Simulation summary

At the r²SCAN shifted to the HSE06 gap level, ordered Ba0.4Sr0.4Ca0.2TiO3 in Pm shows a refractive index at 30° from [001] at a wavelength of 589 nm of 2.25, a RI at 589 nm (vibration direction 31° from a) of 2.30 and a refractive index n_b at 589 nm of 2.30.